{"formula": "second intermediate for Si-N bond breaking in wet etching of silicon nitride by aqueous OH⁻ (cluster model SiH(OH)2-NHSiH3)", "case": "3 further explicit waters, etchant at 1 mol/L, associative path; at this point: adduct", "xc": "ωB97M-V/SMD//B3LYP-D4", "Si-N Wiberg bond order (bond to the leaving group)": 0.34, "intrinsic atomic orbital charge on the central Si [e]": 1.62, "intrinsic atomic orbital charge on the leaving N [e]": -0.96}
{"formula": "second transition state of the Si-N bond-breaking wet-etch reaction of Si(NHSiH3)(NH2)2-NH2 (SiN_x cluster model) with aqueous HF2⁻", "case": "3 further explicit waters, etchant at 1 mol/L, associative path; at this point: Si-N breaks", "xc": "ωB97M-V/SMD//B3LYP-D4", "Si-N Wiberg bond order (bond to the leaving group)": 0.12, "intrinsic atomic orbital charge on the central Si [e]": 1.81, "intrinsic atomic orbital charge on the leaving N [e]": -0.84}
{"formula": "third intermediate in the aqueous cleavage of the Si-N bond of Si(OH)3-NHSiF3 (a cluster model of silicon nitride) by H3PO4", "case": "3 further explicit waters, etchant at 1 mol/L, associative path; at this point: adduct", "xc": "ωB97M-V/SMD//B3LYP-D4", "Si-N Wiberg bond order (bond to the leaving group)": 0.38, "intrinsic atomic orbital charge on the central Si [e]": 1.88, "intrinsic atomic orbital charge on the leaving N [e]": -1.00}
{"formula": "the intermediate in the aqueous cleavage of the Si-N bond of Si(OH)3-N(CH3)2 (a cluster model of SiCN) by F⁻", "case": "3 further explicit waters, etchant at 1 mol/L, associative path; at this point: adduct", "xc": "ωB97M-V/SMD//B3LYP-D4", "Si-N Wiberg bond order (bond to the leaving group)": 0.34, "intrinsic atomic orbital charge on the central Si [e]": 1.85, "intrinsic atomic orbital charge on the leaving N [e]": -0.47, "Si-F Wiberg bond order (new bond)": 0.48}
{"formula": "the second transition state in the aqueous cleavage of the Si-N bond of Si(OSiH3)2(NH2)-NHSiH3 (a cluster model of silicon oxynitride) by H3PO4", "case": "3 further explicit waters, etchant at 1 mol/L, associative path; at this point: 2 H transfers", "xc": "ωB97M-V/SMD//B3LYP-D4", "Si-N Wiberg bond order (bond to the leaving group)": 0.64, "intrinsic atomic orbital charge on the central Si [e]": 1.82, "intrinsic atomic orbital charge on the leaving N [e]": -1.07}
{"formula": "first intermediate in the aqueous cleavage of the Si-N bond of SiF3-NHSiH3 (a cluster model of silicon nitride) by water (helped by H2PO4⁻)", "case": "3 further explicit waters, etchant at 1 mol/L, associative path; at this point: adduct", "xc": "ωB97M-V/SMD//B3LYP-D4", "Si-N Wiberg bond order (bond to the leaving group)": 0.75, "intrinsic atomic orbital charge on the central Si [e]": 1.95, "intrinsic atomic orbital charge on the leaving N [e]": -1.18, "Si-O Wiberg bond order (new bond)": 0.62}
{"formula": "the second transition state in the aqueous cleavage of the Si-N bond of Si(OSiH3)(NH2)2-NHSiH3 (a cluster model of silicon oxynitride) by OH⁻", "case": "3 further explicit waters, etchant at 1 mol/L, associative path; at this point: H transfer", "xc": "ωB97M-V/SMD//B3LYP-D4", "Si-N Wiberg bond order (bond to the leaving group)": 0.46, "intrinsic atomic orbital charge on the central Si [e]": 1.73, "intrinsic atomic orbital charge on the leaving N [e]": -1.03}
{"formula": "second transition state of the Si-N bond-breaking wet-etch reaction of Si(NH2)2(OH)-NHSiH3 (SiN_x cluster model) with aqueous HF2⁻", "case": "3 further explicit waters, etchant at 1 mol/L, associative path; at this point: H transfer", "xc": "ωB97M-V/SMD//B3LYP-D4", "Si-N Wiberg bond order (bond to the leaving group)": 0.50, "intrinsic atomic orbital charge on the central Si [e]": 1.82, "intrinsic atomic orbital charge on the leaving N [e]": -1.04}
{"formula": "second intermediate in the aqueous cleavage of the Si-N bond of SiH2(NH2)-NHSiH3 (a cluster model of hydrogen-rich nitride or polysilazane) by HF with H3O⁺", "case": "3 further explicit waters, etchant at 1 mol/L, its parts already together, associative path; at this point: adduct", "xc": "ωB97M-V/SMD//B3LYP-D4", "Si-N Wiberg bond order (bond to the leaving group)": 0.41, "intrinsic atomic orbital charge on the central Si [e]": 1.28, "intrinsic atomic orbital charge on the leaving N [e]": -0.93, "Si-O Wiberg bond order (new bond)": 0.72}
{"formula": "second intermediate in the aqueous cleavage of the Si-N bond of Si(NH2)3-NHSiH3 (a cluster model of silicon nitride) by water (helped by H2PO4⁻)", "case": "3 further explicit waters, etchant at 1 mol/L, associative path; at this point: adduct", "xc": "ωB97M-V/SMD//B3LYP-D4", "Si-N Wiberg bond order (bond to the leaving group)": 0.77, "intrinsic atomic orbital charge on the central Si [e]": 1.73, "intrinsic atomic orbital charge on the leaving N [e]": -1.17, "Si-O Wiberg bond order (new bond)": 0.60}
{"formula": "first intermediate in the aqueous cleavage of the Si-N bond of Si(OSiH3)2(NH2)-NHSiH3 (a cluster model of silicon oxynitride) by acid hydrolysis with H3O⁺", "case": "3 further explicit waters, etchant at 1 mol/L, associative path; at this point: adduct", "xc": "ωB97M-V/SMD//B3LYP-D4", "Si-N Wiberg bond order (bond to the leaving group)": 0.76, "intrinsic atomic orbital charge on the central Si [e]": 1.82, "intrinsic atomic orbital charge on the leaving N [e]": -1.17}
{"formula": "intermediate in the aqueous cleavage of the Si-N bond of Si(OH)3-NHSiF3 (a cluster model of silicon nitride) by water", "case": "3 further explicit waters, in pure water, associative path; at this point: adduct", "xc": "ωB97M-V/SMD//B3LYP-D4", "Si-N Wiberg bond order (bond to the leaving group)": 0.56, "intrinsic atomic orbital charge on the central Si [e]": 1.84, "intrinsic atomic orbital charge on the leaving N [e]": -1.22}
{"formula": "transition state 2 for aqueous-phase rupture of the Si–N bond by F⁻ in a Si(OH)3-NHSi(CH3)3 cluster representing SiCN", "case": "3 further explicit waters, etchant at 1 mol/L, associative path; at this point: H transfer", "xc": "ωB97M-V/SMD//B3LYP-D4", "Si-N Wiberg bond order (bond to the leaving group)": 0.53, "intrinsic atomic orbital charge on the central Si [e]": 1.86, "intrinsic atomic orbital charge on the leaving N [e]": -1.05}
{"formula": "the fourth transition state in the aqueous cleavage of the Si-N bond of SiF3-NHSiH3 (a cluster model of silicon nitride) by water (helped by F⁻)", "case": "3 further explicit waters, etchant at 1 mol/L, associative path; at this point: Si-F breaks", "xc": "ωB97M-V/SMD//B3LYP-D4", "Si-N Wiberg bond order (bond to the leaving group)": 0.45, "intrinsic atomic orbital charge on the central Si [e]": 1.97, "intrinsic atomic orbital charge on the leaving N [e]": -0.95}
{"formula": "the fifth transition state in the aqueous cleavage of the Si-N bond of Si(NH2)2F-NHSiH3 (a cluster model of silicon nitride) by H3PO4", "case": "1 further explicit water, etchant at 1 mol/L, associative path; at this point: H transfer", "xc": "ωB97M-V/SMD//B3LYP-D4", "Si-N Wiberg bond order (bond to the leaving group)": 0.58, "intrinsic atomic orbital charge on the central Si [e]": 1.79, "intrinsic atomic orbital charge on the leaving N [e]": -1.08}
{"formula": "second intermediate along the H2SO4-mediated Si–N hydrolysis pathway of an aqueous SiF3-N(SiH3)2 cluster representing Si3N4", "case": "3 further explicit waters, etchant at 1 mol/L, its parts already together, associative path; at this point: adduct", "xc": "ωB97M-V/SMD//B3LYP-D4", "Si-N Wiberg bond order (bond to the leaving group)": 0.45, "intrinsic atomic orbital charge on the central Si [e]": 2.00, "intrinsic atomic orbital charge on the leaving N [e]": -1.11, "Si-O Wiberg bond order (new bond)": 0.65}
{"formula": "fifth intermediate in the aqueous cleavage of the Si-N bond of Si(NH2)2F-NH2 (a cluster model of silicon nitride) by acid hydrolysis with H3O⁺", "case": "3 further explicit waters, etchant at 1 mol/L, associative path; at this point: adduct", "xc": "ωB97M-V/SMD//B3LYP-D4", "Si-N Wiberg bond order (bond to the leaving group)": 0.45, "intrinsic atomic orbital charge on the central Si [e]": 1.82, "intrinsic atomic orbital charge on the leaving N [e]": -0.75}
{"formula": "second activated complex formed as HF breaks the Si–N bond of Si(OH)F2–NHSiH3 (a cluster mimicking silicon nitride) in aqueous medium", "case": "3 further explicit waters, etchant at 1 mol/L, associative path; at this point: H transfer", "xc": "ωB97M-V/SMD//B3LYP-D4", "Si-N Wiberg bond order (bond to the leaving group)": 0.62, "intrinsic atomic orbital charge on the central Si [e]": 1.98, "intrinsic atomic orbital charge on the leaving N [e]": -1.08}
{"formula": "intermediate in the aqueous cleavage of the Si-N bond of Si(OH)3-NHSiH3 (a cluster model of silicon nitride) by water", "case": "3 further explicit waters, in pure water, associative path; at this point: adduct", "xc": "ωB97M-V/SMD//B3LYP-D4", "Si-N Wiberg bond order (bond to the leaving group)": 0.35, "intrinsic atomic orbital charge on the central Si [e]": 1.86, "intrinsic atomic orbital charge on the leaving N [e]": -0.94}
{"formula": "the first transition state in the aqueous cleavage of the Si-N bond of Si(NHSiH3)(OSiH3)(OH)-NHSiH3 (a cluster model of silicon oxynitride) by water (helped by H3PO4)", "case": "3 further explicit waters, etchant at 1 mol/L, associative path; at this point: Si-O forms", "xc": "ωB97M-V/SMD//B3LYP-D4", "Si-N Wiberg bond order (bond to the leaving group)": 0.56, "intrinsic atomic orbital charge on the central Si [e]": 1.83, "intrinsic atomic orbital charge on the leaving N [e]": -0.97, "Si-O Wiberg bond order (forming bond)": 0.17}
{"formula": "first transition state in the aqueous cleavage of the Si-N bond of SiF3-NHSiH3 (a cluster model of silicon nitride) by water", "case": "3 further explicit waters, in pure water, associative path; at this point: Si-O forms", "xc": "ωB97M-V/SMD//B3LYP-D4", "Si-N Wiberg bond order (bond to the leaving group)": 0.85, "intrinsic atomic orbital charge on the central Si [e]": 2.04, "intrinsic atomic orbital charge on the leaving N [e]": -1.20, "Si-O Wiberg bond order (forming bond)": 0.12}
{"formula": "the second intermediate in the aqueous cleavage of the Si-N bond of Si(OH)3-NHSiH3 (a cluster model of silicon nitride) by HO2⁻ (keeping its O-O bond)", "case": "3 further explicit waters, etchant at 1 mol/L, associative path; at this point: adduct", "xc": "ωB97M-V/SMD//B3LYP-D4", "Si-N Wiberg bond order (bond to the leaving group)": 0.36, "intrinsic atomic orbital charge on the central Si [e]": 1.84, "intrinsic atomic orbital charge on the leaving N [e]": -0.94}
{"formula": "fifth transition state in the aqueous cleavage of the Si-N bond of Si(OH)-NH at a corner of the cage Si4(NH)6, whose other corners bear H (a cluster model of silicon nitride) by water (helped by H3PO4)", "case": "3 further explicit waters, etchant at 1 mol/L, associative path; at this point: Si-O breaks", "xc": "ωB97M-V/SMD//B3LYP-D4", "remark": "the vibrations don't confirm a saddle", "Si-N Wiberg bond order (bond to the leaving group)": 0.43, "intrinsic atomic orbital charge on the central Si [e]": 1.76, "intrinsic atomic orbital charge on the leaving N [e]": -0.94}
{"formula": "fourth transition state in the aqueous cleavage of the Si-N bond of Si(NHSiH3)2F-NHSiH3 (a cluster model of silicon nitride) by HF with H3O⁺", "case": "3 further explicit waters, etchant at 1 mol/L, its parts already together, associative path; at this point: H transfer", "xc": "ωB97M-V/SMD//B3LYP-D4", "Si-N Wiberg bond order (bond to the leaving group)": 0.67, "intrinsic atomic orbital charge on the central Si [e]": 1.83, "intrinsic atomic orbital charge on the leaving N [e]": -1.20}
{"formula": "the third transition state in the aqueous cleavage of the Si-N bond of Si(NH2)3-NHSiF3 (a cluster model of silicon nitride) by H3PO4", "case": "3 further explicit waters, etchant at 1 mol/L, associative path; at this point: H transfer", "xc": "ωB97M-V/SMD//B3LYP-D4", "Si-N Wiberg bond order (bond to the leaving group)": 0.49, "intrinsic atomic orbital charge on the central Si [e]": 1.72, "intrinsic atomic orbital charge on the leaving N [e]": -1.13}
{"formula": "second transition state in the aqueous cleavage of the Si-N bond of SiH-NH at a corner of the cage Si4(NH)6, whose other corners bear H (a cluster model of silicon nitride) by OH⁻", "case": "3 further explicit waters, etchant at 1 mol/L, associative path; at this point: Si-N breaks and H transfer", "xc": "ωB97M-V/SMD//B3LYP-D4", "Si-N Wiberg bond order (bond to the leaving group)": 0.45, "intrinsic atomic orbital charge on the central Si [e]": 1.46, "intrinsic atomic orbital charge on the leaving N [e]": -1.07}
{"formula": "second intermediate in the aqueous cleavage of the Si-N bond of Si(NHSiH3)2F-NHSiH3 (a cluster model of silicon nitride) by acid hydrolysis with H3O⁺", "case": "3 further explicit waters, etchant at 1 mol/L, associative path; at this point: adduct", "xc": "ωB97M-V/SMD//B3LYP-D4", "Si-N Wiberg bond order (bond to the leaving group)": 0.78, "intrinsic atomic orbital charge on the central Si [e]": 1.79, "intrinsic atomic orbital charge on the leaving N [e]": -1.18, "Si-O Wiberg bond order (new bond)": 0.62}
{"formula": "second transition state in the aqueous cleavage of the Si-N bond of Si(OH)3-NH2 (a cluster model of silicon nitride) by water", "case": "1 further explicit water, in pure water, associative path; at this point: Si-N breaks", "xc": "ωB97M-V/SMD//B3LYP-D4", "Si-N Wiberg bond order (bond to the leaving group)": 0.19, "intrinsic atomic orbital charge on the central Si [e]": 1.91, "intrinsic atomic orbital charge on the leaving N [e]": -0.82}
{"formula": "second transition state of the Si-N bond-breaking wet-etch reaction of Si(OH)3-NHSiH3 (SiN_x cluster model) with aqueous H2PO4⁻", "case": "3 further explicit waters, etchant at 1 mol/L, associative path; at this point: Si-N breaks", "xc": "ωB97M-V/SMD//B3LYP-D4", "Si-N Wiberg bond order (bond to the leaving group)": 0.11, "intrinsic atomic orbital charge on the central Si [e]": 1.91, "intrinsic atomic orbital charge on the leaving N [e]": -1.00}
{"formula": "third transition state in the aqueous cleavage of the Si-N bond of Si(OSiH3)(NH2)2-NHSiH3 (a cluster model of silicon oxynitride) by HF", "case": "3 further explicit waters, etchant at 1 mol/L, associative path; at this point: H transfer", "xc": "ωB97M-V/SMD//B3LYP-D4", "Si-N Wiberg bond order (bond to the leaving group)": 0.52, "intrinsic atomic orbital charge on the central Si [e]": 1.80, "intrinsic atomic orbital charge on the leaving N [e]": -1.01}
{"formula": "third transition state in the aqueous cleavage of the Si-N bond of Si(NH2)3-NH2 (a cluster model of silicon nitride) by HF2⁻ with NH4⁺", "case": "3 further explicit waters, etchant at 1 mol/L, its parts already together, associative path; at this point: Si-N breaks", "xc": "ωB97M-V/SMD//B3LYP-D4", "Si-N Wiberg bond order (bond to the leaving group)": 0.06, "intrinsic atomic orbital charge on the central Si [e]": 1.89, "intrinsic atomic orbital charge on the leaving N [e]": -0.88}
{"formula": "the sixth transition state in the aqueous cleavage of the Si-N bond of Si(NH2)2F-NHSiH3 (a cluster model of silicon nitride) by F⁻", "case": "6 further explicit waters, etchant at 1 mol/L, associative path; at this point: H transfer", "xc": "ωB97M-V/SMD//B3LYP-D4", "Si-N Wiberg bond order (bond to the leaving group)": 0.61, "intrinsic atomic orbital charge on the central Si [e]": 1.81, "intrinsic atomic orbital charge on the leaving N [e]": -1.17}